titanium iron cobalt silicide TiFeCoSi in F-43m, +0.75% (001) biaxial strain by DFT (LDA) (remark: doubtful: the smearing may have much effect on the result) -> spin polarization ratio near the Fermi energy 57.91 %, largest local magnetic moment (spin contribution) 0.531 Bohr magnetons
L12-ordered Pt<sub>3</sub>Ni by optB88-vdW (remark: doubtful) -> spin polarization ratio near the Fermi energy -43.02 %
titanium palladium telluride TiPdTe<sub>4</sub> in P-3m1, using the PtPdTe<sub>4</sub> cell parameters by WC -> spin polarization ratio near the Fermi energy 48.32 %, largest local magnetic moment (spin contribution) 0.311 Bohr magnetons
manganese antimonide MnSb<sub>2</sub> in I4/mcm by DFT (PBEsol) (remark: doubtful) -> spin polarization ratio near the Fermi energy -13.12 %